First-principles data

[r2SCAN+D4] HfTaSe (space group No. 129): formation energy = -0.87 eV/atom
[r2SCAN] Bi15Sc16RuO48 (space group No. 146): theoretical bandgap energy = 1.18 eV